* Ge5Si in I-4m2, no. 119: DFT-PBE volume 23 Å³ per atom